Calculated properties

Calculations on Ti(CH3)Cl3 adsorbed on Si-terminated C54-TiSi2(111) with rev-vdW-DF2 (remark: some starts fell apart, so it may be short-lived) yield a longest Ti–Cl bond in the adsorbed species of 2.41 angstrom.